formula & symmetry & case & theory & remark & result \\
\hline
K$_{3}$DyV$_{2}$O$_{8}$ & No. 164 & - & r2SCAN & without LO-TO splitting & highest phonon wavenumber at q = 0 (without LO–TO splitting) 966 1/cm \\
SrS$_{3}$ & No. 41 & - & r²SCAN+rVV10 & - & formation energy per atom -1.22 eV/atom \\
Ti$_{3}$Ni$_{4}$Bi$_{4}$ & No. 121 & absolute temperature 600 K & r2SCAN & - & median phonon MFP for thermal transport 54 nm; median v$_{g}$ of heat-carrying phonons 2.2 km/s; thermal-conductivity-weighted median phonon lifetime 22 ps \\
RhSbAs & No. 14 & free carriers (electrons) & r²SCAN with spin–orbit coupling & The undoped crystal's own electrons and holes change the coefficient by 10 μV/K or more up to 10¹⁹ per cm³ at 600 K and up to 10²⁰ at 900 K, and the second set's often at heavier doping and lower temperature too. Those values, of which some even have their sign reversed, hang on the gap, and on giving electrons and holes the same relaxation time. r2SCAN usually makes a gap too narrow. HSE06 gives these bands a gap of 0.59 eV & thermoelectric power at 900 K and a carrier density of 1e+18 cm⁻³ 31 uV/K; thermoelectric power at 900 K and a carrier density of 1e+19 cm⁻³ -53 uV/K; thermoelectric power at 900 K and a carrier density of 1e+20 cm⁻³ -277 uV/K; thermoelectric power at 900 K and a carrier density of 1e+21 cm⁻³ -153 uV/K \\